{"compound": "Cr2AlC(0001) on top of AlN(11-20)", "method": "r2SCAN+rVV10", "minimum atom–atom distance between film and substrate [Å]": 2.01, "interface dipole [eV]": 0.54}